r2SCAN+rVV10 gives a self-trapped hole polaron in K3Ag3As2 (space group R-3m) (remark: no self-trapped carrier was found) a stabilisation energy of the self-trapped state of 0.00 eV. DFT (r2SCAN) gives a self-trapped electron in BeGeP2 (space group I-42d) (remark: no self-trapped carrier was found) a stabilisation energy of the self-trapped state of 0.00 eV. r2SCAN+rVV10 predicts that a small electron polaron in CdIn4As4S (space group R3m) (remark: no self-trapped carrier was found) has a stabilisation energy of the self-trapped state of 0.00 eV. r2SCAN+rVV10 predicts that a small electron polaron in CsYCdSe3 (space group Cmcm) (remark: no self-trapped carrier was found) has a stabilisation energy of the self-trapped state of 0.00 eV. r2SCAN+rVV10 predicts that a small electron polaron in BaIn2Se4 (space group Fddd) (remark: no self-trapped carrier was found) has a stabilisation energy of the self-trapped state of 0.00 eV. r2SCAN+rVV10 gives a self-trapped hole polaron in SrSeO3 (space group P21/c) a stabilisation energy of the self-trapped state of 0.68 eV, a level energy relative to the VBM (E − E_VBM) of 1.72 eV and a distortion energy E_dist of 1.04 eV. r2SCAN+rVV10 predicts that a small electron polaron in WOF4 (space group I4) has a stabilisation energy of the self-trapped state of 0.72 eV, a trap level below the conduction band edge of 1.54 eV, a distortion energy E_dist of 0.82 eV and a hopping barrier of 0.27 eV. r2SCAN+rVV10 predicts that a self-trapped hole in C32H22F10N2O6 (space group P-1) has a stabilisation energy of the self-trapped state of 0.19 eV, a level energy relative to the VBM (E − E_VBM) of 0.51 eV and a distortion energy E_dist of 0.32 eV.